DFT results

With r2SCAN on r2SCAN+rVV10 geometries, we obtain for a nonpolar o-phase (Pbcn) HfO2 (111) film with 5 layers of metal ions and vacuum on both sides (reference cell for hkl: 4.9 × 5.7 × 5.2 Å, adsorbate loading per face: 1 HF per 48 Å²) (remark: not checked against measurements; sensitive to the arrangement of H) an absolute vacuum-level difference between the two surfaces of 0.00 eV.